First-principles data

When N substituting for C (site 5 of 6) in HfTa2Nb3C6 [P3m1] (1 in 24) is calculated with hybrid DFT (HSE06), the density of states within about 0.4 eV of the Fermi energy is 0.252 states/eV per atom.